First-principles data

reaction Ir(MeCp)(chd)* → Ir(chd)* + (MeCp)* on Ir(100), chd: 1,3-cyclohexadiene by harmonic transition-state theory on rev-vdW-DF2 (remark: this method missed its lab check on barriers; an adsorbate's ring lies on the surface, and has nearly left its metal) -> log10(kf/s⁻¹) at 200 °C 6.4, log10(kf/s⁻¹) at 300 °C 7.7, log10(kf/s⁻¹) at 400 °C 8.5